Compound  Symmetry  Case  Theory  Result
tetragonal InAu5  P4/mmm, No. 123  mercury atom occupying an indium lattice site, substitution level 1/4  PBEsol  energy of substitution 0.57 eV
NiIn2  Fddd  (010) surface, 11.7 Å film  r2SCAN  average nearest-neighbor distance 2.604 Å; film thickness (nucleus to nucleus) 10.86 Å; minimum nearest-neighbour distance 2.531 Å